We ran WC on a (1 1 0) slab of cubic aluminum nitride in F4̄3m (d_slab = 7.7 Å) and found that its ionization energy is 5.52 eV. Experimentally, AlN (P63mc) has an ionisation energy of 9.5 eV (air-exposed epitaxial film, unchanged after sputter and anneal, synchrotron ARUPS). When a (0 1 0) slab of orthorhombic Sc₂AlN₃ in Immm (d_slab = 8.9 Å) is calculated with DFT-LDA, the ionization energy is 4.23 eV. We ran r²SCAN+D3(BJ) on a sheet of 4H-tin disulfide (layer count 3) and found that its ionization energy is 6.97 eV. In the lab, SnS2 (P-3m1) shows an ionisation energy of 6.44 eV (single crystal, 300 K, slight surface contamination, possible band bending, XPS). We ran r2SCAN meta-GGA on a (1 0 0) slab of monoclinic ordered Hf₀.₅Ti₀.₅O₂ in C2/m (d_slab = 18.1 Å) and found that its ionization energy is 7.43 eV. When a (112̄0) slab of trigonal GaAl₂PAs₂ in P3m1 (d_slab = 4.0 Å) is calculated with PBE0@PBE, the ionization energy is 6.38 eV. When the (11-20) surface of PbSiGe2 in P3m1 (4.2 Å film) is calculated with r2SCAN meta-GGA, the ionization energy is 5.01 eV. We ran DFT (PBE) on a sheet of lead chloride and found that its ionization energy is 7.23 eV. When a (0 1 0) slab of orthorhombic Al₃P₂As in Imm2 (d_slab = 17.6 Å) is calculated with r2SCAN meta-GGA, the ionization energy is 5.72 eV. We ran DFT-LDA on the (11-20) surface of CuPt-ordered GaAlAs2 in R3m (8.0 Å film) and found that its ionization energy is 5.37 eV. When N substituting for S in a sheet of WS2 (1 in 24) is calculated with DFT (PBEsol), the ionization energy is 5.51 eV. We ran r²SCAN+rVV10 on a sheet of rhombohedral GeBi₂Se₂Te₂ in R3m (number of layers: 1) (remark: doubtful) and found that its ionization energy is 4.56 eV. We ran DFT (PBEsol) on a (0 0 1) slab of cubic rubidium borohydride in F4̄3m (d_slab = 17.4 Å) and found that its ionization energy is 6.41 eV.